Computed values

Compound; Space group; Functional; Energy of formation [eV/atom]; lab value
orthorhombic Cs2LuF5; Amm2; r2SCAN; -3.65; -
trigonal AsTe4I; P3m1; r2SCAN+rVV10; -0.01; -
Li4AlH3O2; P-3m1; r2SCAN+D4; -1.46; -
tetragonal ZrNi2Al5; I4/mmm; r2SCAN; -0.62; -
Th5Si3; P63/mcm; r2SCAN; -0.56; -
orthorhombic CsZn2InTe4; Ama2; r2SCAN; -0.69; -
CsNdNb2O7; Pmc21; r2SCAN; -3.08; -
orthorhombic RbBaInI4; I2_12_12_1; r2SCAN+rVV10; -1.52; -
cubic RuBe3; Pm-3m; PBE; -0.27; -
half-Heusler HfPtGe; -; r2SCAN; -1.07; -
monoclinic MgMnS4; P2_1/c; r2SCAN; -0.91; -
Nb9Pd; R-3m; r2SCAN+rVV10; -0.04; -
LiPSe2; Cc; r2SCAN; -0.60; -
monoclinic Bi2IBr; C2/m; r2SCAN+rVV10; -0.43; -
orthorhombic RbKAu; Pnma; r2SCAN; -0.20; -
pseudowollastonite-type BaGeO3; -; r2SCAN; -2.50; -
InGaTe5; I-4; r2SCAN+rVV10; -0.29; -
monoclinic MoO3·H2O; P2_1; r2SCAN+D4; -1.64; MoO3(H2O) (phase not stated): formation enthalpy = -1075 kJ/mol, or -1.592 eV/atom (298 K)
tetragonal Ba2CuScO4; P4/mmm; r2SCAN; -2.80; -
tetragonal BaCaO2; P4/mmm; r2SCAN; -2.78; -
rhombohedral LiSnSb; R3m; r2SCAN; -0.28; -
La3Ge3Cl2; C2/m; r2SCAN+rVV10; -1.62; -
orthorhombic Ba3Ti2O7; Fmm2; r2SCAN; -3.33; -
monoclinic Si17N21; C2/m; r2SCAN; -1.20; -